Computed values

Q: What does DFT-r2SCAN give for Al(Hf)–Al(Hf) in m-HfO2 (energetically preferred configuration in each charge state) (remark: not checked against measurements)?
A: The lowest principal elastic dipole moment at charge 0 (positive sign: defect expands the lattice) is -29.0 eV, the intermediate eigenvalue of the elastic dipole tensor in charge state 0 (positive for lattice expansion) is -12.1 eV and the maximum eigenvalue of the elastic dipole tensor Pij for q = 0 (positive = expansive) is -0.1 eV.